Simulation summary

orthorhombic Co₂FeAl (Cmcm); PET-OMat-S (machine-learned potential); volume per atom: 11.6 A^3/atom
orthorhombic IrPtSi₂ (Pmn2₁), uniaxial strain ε = +0.5% along [100]; PBE; volume per atom: 14.9 A^3/atom